Computed values

wurtzite GaN, In-B pair (In_Ga–B_Ga), charge 0, C1 symmetry, local vibrational mode: the 6th highest of 7 found about its light atoms, in a phonon gap | r2SCAN meta-GGA (remark: the defect has a further local mode, which wasn't calculated) | share of the mode's kinetic energy (on the defect's B) 0.24 | share of the mode's kinetic energy (on an N 1.68 Å from the defect's B) 0.19 | share of the mode's kinetic energy (on an N 1.64 Å from the defect's B) 0.17 | share of the mode's kinetic energy (on an N 1.62 Å from the defect's B) 0.12 | share of the mode's kinetic energy (on an N 1.69 Å from the defect's B) 0.09 | angle of the motion from the c axis (for the defect's B) 81 degrees
zinc-blende InP, P self-interstitial, charge -1, C2 symmetry, local vibrational mode: the 2nd highest of 4 found about its light atoms | r2SCAN meta-GGA (remark: may depend on the cell's size and k-points) | share of the mode's kinetic energy (on a nearby In, the lower in share of 2 such) 0.02 | angle of the motion from a ⟨110⟩ direction (for the defect's P) 12 degrees
2H-AlN, Si-B pair (Si_Al–B_Al), charge -1, C1 symmetry, local vibrational mode: the 4th highest of 4, in a phonon gap | r2SCAN meta-GGA | share of the mode's kinetic energy (on the defect's B) 0.17 | share of the mode's kinetic energy (on a nearby Al, the higher in share of 2 such) 0.10 | share of the mode's kinetic energy (on a nearby Al, the lower in share of 2 such) 0.08 | share of the mode's kinetic energy (on an N 1.67 Å from the defect's B, the higher in share of 2 such) 0.08 | share of the mode's kinetic energy (on an N 1.67 Å from the defect's B, the lower in share of 2 such) 0.05
4H-SiC (space group P6_3mc), Ti-C pair (Ti_Si–C_Si), 4H polytype, charge -1, C1 symmetry, local vibrational mode: the 3rd highest of 5, in a phonon gap | r2SCAN meta-GGA (remark: less sure, as it changed much in a smaller cell) | share of the mode's kinetic energy (on a nearby C, the lower in share of 2 such) 0.03 | share of the mode's kinetic energy (on a nearby Ti) 0.03
zinc-blende GaAs (space group F-43m), N on As's site next to Si on As's site, charge -1, Cs symmetry, local vibrational mode: the 4th highest of 6 | r2SCAN meta-GGA | share of the mode's kinetic energy (on the defect's Si) 0.79 | share of the mode's kinetic energy (on a Ga 2.37 Å from the defect's Si, the higher in share of 2 such) 0.10 | share of the mode's kinetic energy (on a Ga 2.37 Å from the defect's Si, the lower in share of 2 such) 0.10 | angle of the motion from a ⟨110⟩ direction (for the defect's Si) 0 degrees
HfZrO4 (space group Pc), W-C pair (W_Hf–C_O), polar orthorhombic phase, Hf and Zr in alternate (001) planes, charge -2, at a 4-fold site of O, C1 symmetry, local vibrational mode: the only one, mainly a stretch of W-C | r2SCAN meta-GGA | share of the mode's kinetic energy (on the defect's C) 0.90 | share of the mode's kinetic energy (on a W 1.87 Å from the defect's C) 0.03
hexagonal GeO2, P-Al pair (P_Ge–Al_Ge), charge 0, C1 symmetry, local vibrational mode: the 6th highest of 12, in a phonon gap | r2SCAN meta-GGA | share of the mode's kinetic energy (on the defect's P) 0.27 | share of the mode's kinetic energy (on an O 1.56 Å from the defect's P) 0.22 | share of the mode's kinetic energy (on an O 1.55 Å from the defect's P, the higher in share of 2 such) 0.20 | share of the mode's kinetic energy (on an O 1.50 Å from the defect's P) 0.07 | share of the mode's kinetic energy (on an O 1.55 Å from the defect's P, the lower in share of 2 such) 0.05 | share of the mode's kinetic energy (on a nearby Ge, the higher in share of 2 such) 0.04
β-Ga2O3, Zn-Si pair (Zn_Ga–Si_Ga), charge +1, at a 4-fold site of Ga, C1 symmetry, local vibrational mode: the highest of 4, mainly a stretch of O-Si | r2SCAN meta-GGA | share of the mode's kinetic energy (on an O 1.62 Å from the defect's Si) 0.56 | share of the mode's kinetic energy (on the defect's Si) 0.39
2H-MoS2 (space group P63/mmc), N on S's site next to P on S's site, 2H polytype, at the measured lattice, charge 0, C3v symmetry, local vibrational mode: the highest of 2, 2-fold degenerate | r2SCAN meta-GGA (remark: the structure may be metastable in r2SCAN) | share of the mode's kinetic energy (on the defect's N) 0.90 | share of the mode's kinetic energy (on a Mo 2.00 Å from the defect's N, the highest in share of 3 such) 0.03 | share of the mode's kinetic energy (on a Mo 2.00 Å from the defect's N, the 2nd highest in share of 3 such) 0.03 | share of the mode's kinetic energy (on a Mo 2.00 Å from the defect's N, the 3rd highest in share of 3 such) 0.03
cubic Y2O3, Al at the Y position, charge +2, C2 symmetry, local vibrational mode: the highest of 2, mainly a stretch of O-Al | r2SCAN meta-GGA (remark: may lie within the host's longitudinal optical band) | share of the mode's kinetic energy (on an O 1.82 Å from the defect's Al, the higher in share of 2 such) 0.56 | share of the mode's kinetic energy (on the defect's Al) 0.18 | share of the mode's kinetic energy (on an O 1.82 Å from the defect's Al, the lower in share of 2 such) 0.04
HfO2 (space group Pca2_1), Si-Al pair (Si_Hf–Al_Hf), charge -1, C1 symmetry, local vibrational mode: the highest of 3, mainly a stretch of O-Si | r2SCAN meta-GGA | share of the mode's kinetic energy (on an O 1.64 Å from the defect's Si) 0.43 | share of the mode's kinetic energy (on the defect's Si) 0.35 | share of the mode's kinetic energy (on an O 1.66 Å from the defect's Si) 0.13
hexagonal La2O3, H interstitial, charge -1, D3d symmetry, local vibrational mode: the 3rd highest of 3, mostly of atoms other than the defect's H | r2SCAN meta-GGA (remark: may lie within the host's longitudinal optical band) | share of the mode's kinetic energy (on an O 2.56 Å from the defect's H, the highest in share of 6 such) 0.13 | share of the mode's kinetic energy (on an O 2.56 Å from the defect's H, the 2nd highest in share of 6 such) 0.13 | share of the mode's kinetic energy (on an O 2.56 Å from the defect's H, the 3rd highest in share of 6 such) 0.13 | share of the mode's kinetic energy (on an O 2.56 Å from the defect's H, the 4th highest in share of 6 such) 0.13 | share of the mode's kinetic energy (on an O 2.56 Å from the defect's H, the 5th highest in share of 6 such) 0.09 | share of the mode's kinetic energy (on an O 2.56 Å from the defect's H, the 6th highest in share of 6 such) 0.09